formula  symmetry  functional  result
IrZn₄  I4/m, #87  DFT-r2SCAN  field gradient Vzz (Ir) 11.4 ×10²¹ V/m²; field gradient's asymmetry (Ir) 0.00; quadrupole coupling size (Ir) 224 MHz; highest NQR line (Ir) 112 MHz
AuBa₂Cu₃  Fmmm, #69  DFT-r2SCAN  field gradient Vzz (Au) 24.6 ×10²¹ V/m²; field gradient's asymmetry (Au) 0.05; quadrupole coupling size (Au) 325 MHz; highest NQR line (Au) 163 MHz
AuPd₅Ti₆  Cmmm, #65  DFT-r2SCAN  field gradient Vzz (Au) -12.8 ×10²¹ V/m²; field gradient's asymmetry (Au) 0.02; quadrupole coupling size (Au) 169 MHz; highest NQR line (Au) 84.4 MHz
PtRhTaV  Pmmm, #47  DFT-r2SCAN  field gradient Vzz (Ta) -4.27 ×10²¹ V/m²; field gradient's asymmetry (Ta) 0.53; quadrupole coupling size (Ta) 327 MHz; highest NQR line (Ta) 68.0 MHz; field gradient's asymmetry (V) 0.12
RuRhPt  I4mm  DFT-r2SCAN  field gradient Vzz (Pt) 1.96 ×10²¹ V/m²; field gradient's asymmetry (Pt) 0.00
Ag₂AuPt  C2/m, #12  DFT-r2SCAN  field gradient Vzz (Pt) -7.26 ×10²¹ V/m²; field gradient's asymmetry (Pt) 0.73; field gradient Vzz (Au) 12.6 ×10²¹ V/m²; field gradient's asymmetry (Au) 0.69
Ca2Ir3Ga  R-3m  DFT-r2SCAN  field gradient Vzz (Ir) -26.3 ×10²¹ V/m²; field gradient's asymmetry (Ir) 0.27
Ir₃RhSi₄Sr₂  P4̄m2, #115  DFT-r2SCAN  field gradient Vzz (Rh) 3.47 ×10²¹ V/m²
PtSn₂Y  P4/nmm, #129  DFT-r2SCAN  field gradient Vzz (Pt) -2.47 ×10²¹ V/m²; field gradient's asymmetry (Pt) 0.00
As₂AuCa₂Cu  P6̄m2, #187  DFT-r2SCAN  field gradient Vzz (Au) 50.1 ×10²¹ V/m²; field gradient's asymmetry (Au) 0.00; quadrupole coupling size (Au) 663 MHz; highest NQR line (Au) 331 MHz
Ba6Ag3Au  P21/m  DFT-r2SCAN  field gradient Vzz (Au) -13.2 ×10²¹ V/m²; field gradient's asymmetry (Au) 0.16; quadrupole coupling size (Au) 174 MHz; highest NQR line (Au) 87.6 MHz
HgO₆Ru₂  P3̄1m, #162  DFT-r2SCAN  field gradient Vzz (Hg) 7.82 ×10²¹ V/m²; field gradient's asymmetry (Hg) 0.39; quadrupole coupling size (Hg) 73.2 MHz; highest NQR line (Hg) 37.5 MHz
Hf₂PtZn  P4/mmm, #123  DFT-r2SCAN  field gradient Vzz (Hf) -2.49 ×10²¹ V/m²; quadrupole coupling size (Hf) 203 MHz; highest NQR line (Hf) 43.5 MHz; field gradient Vzz (Pt) -18.0 ×10²¹ V/m²; field gradient's asymmetry (Pt) 0.00
AuIr₂La₆Rh  R3, #146  DFT-r2SCAN  field gradient Vzz (Au) -2.58 ×10²¹ V/m²; field gradient's asymmetry (Au) 0.00; quadrupole coupling size (Au) 34.1 MHz; highest NQR line (Au) 17.0 MHz
AlAu₂Pd₈  C2/m, #12  DFT-r2SCAN  field gradient Vzz (Au) -1.35 ×10²¹ V/m²; field gradient's asymmetry (Au) 0.91; quadrupole coupling size (Au) 17.8 MHz; highest NQR line (Au) 10.1 MHz
Au₄Ca₂Pd₅  Fmmm, #69  DFT-r2SCAN  field gradient Vzz (Au) -19.3 ×10²¹ V/m²; field gradient's asymmetry (Au) 0.21
AuLaPdSn  P6̄m2, #187  DFT-r2SCAN  field gradient Vzz (Au) -7.85 ×10²¹ V/m²; field gradient's asymmetry (Au) 0.00
BaCa₃Pd  Pm3̄m, #221  DFT-r2SCAN  field gradient Vzz (Ca) -4.57 ×10²¹ V/m²; quadrupole coupling size (Ca) 4.51 MHz; highest NQR line (Ca) 0.967 MHz
Sc2AuGa  P4/mmm  DFT-r2SCAN  field gradient Vzz (Au) 1.58 ×10²¹ V/m²; field gradient's asymmetry (Au) 0.00
PtSc₆Zn₅  Cmmm, #65  DFT-r2SCAN  field gradient Vzz (Pt) 4.27 ×10²¹ V/m²; field gradient's asymmetry (Pt) 0.30
Mg3FePt4  P4/mmm  DFT-r2SCAN  field gradient Vzz (Fe) 0.34 ×10²¹ V/m²
La4Al3Sn  Pmm2  DFT-r2SCAN  field gradient Vzz (Sn) -7.31 ×10²¹ V/m²; field gradient's asymmetry (Sn) 0.54
YAuGa  Imm2  DFT-r2SCAN  field gradient Vzz (Au) 37.0 ×10²¹ V/m²; field gradient's asymmetry (Au) 0.09; quadrupole coupling size (Au) 489 MHz; highest NQR line (Au) 245 MHz
Au₂CdF₈  P4/mcc, #124  DFT-r2SCAN  field gradient Vzz (Au) -22.9 ×10²¹ V/m²; field gradient's asymmetry (Au) 0.14; quadrupole coupling size (Au) 303 MHz; highest NQR line (Au) 152 MHz